DFT results

formula	space group	system	method	remark	result
TiSi2	I4/mmm	-	PBE	doubtful: it includes the strain energy of another functional's geometry	energy relative to the Fddd phase 192.4 meV atom⁻¹
cubic AlP	-	+3.6% uniaxial strain along [110]	PBE	doubtful: the result may have an error that comes from the set-up or the analysis	electron effective mass 0.36 m_e